First-principles data

[rev-vdW-DF2] NH₂* on Ir(111) at an EtCp precoverage of 1.2 nm⁻², 1.61 nm² surface supercell: adsorbate net charge from Bader charge analysis = -0.23 e, adsorption-induced work function shift Δφ = -0.24 eV, wavenumber of the stiffest harmonic adsorbate mode = 3425 cm^-1
[r²SCAN+rVV10] iPrOH adsorbed on β-Si3N4(0001) with 6.0 OH and 6.0 NH per nm², 0.67 intact molecules per nm² (remark: the surface is metastable, as it has a lower form): Q_Bader(adsorbate), net = 0.05 e, vacuum level shift ΔE_vac due to adsorption = -0.74 eV
[r²SCAN+rVV10] iPrOH adsorbed on amorphous Al2O3 with 7.2 F per nm², coverage 0.90 per nm², intact (remark: one small patch, and a learned potential made the glass; the surface is metastable, as it has a lower form): Q_Bader(adsorbate), net = 0.04 e, vacuum level shift ΔE_vac due to adsorption = -1.16 eV
[r²SCAN+rVV10] CoCp2 adsorbed on bare Ge(100), with buckled dimers (p(2×2)), 0.78 intact molecules per nm² (remark: partly dissociated, with a bond stretched by over 18%; a dense layer's value rather than a lone molecule's): Q_Bader(adsorbate), net = -0.13 e, vacuum level shift ΔE_vac due to adsorption = -0.60 eV, absolute value of the Hirshfeld magnetic moment on the adsorbate = 1.02 μB
[r²SCAN+rVV10] SiCl₄ adsorbed on bare α-quartz SiO₂(0001) with siloxane-bridge termination, 0.70 intact molecules per nm²: Q_Bader(adsorbate), net = 0.01 e, vacuum level shift ΔE_vac due to adsorption = 0.00 eV
[r²SCAN+rVV10] SiMeCl3 adsorbed on hydroxylated monoclinic ZrO2(-111), with 4.5 bridging OH per nm², 0.75 intact molecules per nm² (remark: partly dissociated, with a bond stretched by over 18%; at best metastable, as a reacted form is lower in r2SCAN+rVV10; a bond of the surface opens): Q_Bader(adsorbate), net = 0.12 e, vacuum level shift ΔE_vac due to adsorption = 0.53 eV
[rev-vdW-DF2] HN(CH3)2 adsorbed on Si-terminated tetragonal MoSi2(112) precovered with 2.4 N(CH3)2 per nm², 1.24 nm² cell: adsorbate net charge from Bader charge analysis = -0.02 e, adsorption-induced work function shift Δφ = -0.64 eV, wavenumber of the stiffest harmonic adsorbate mode = 3317 cm^-1
[rev-vdW-DF2] Mo(PF₃)₄ adsorbed on the Si-terminated Mo₅Si₃(110) surface (remark: some starts fell apart, so it may be short-lived): adsorbate net charge from Bader charge analysis = -0.36 e, work-function difference between the surface with and without the adsorbate, one adsorbate per 1.68 nm² = 0.63 eV, wavenumber of the stiffest harmonic adsorbate mode = 857 cm^-1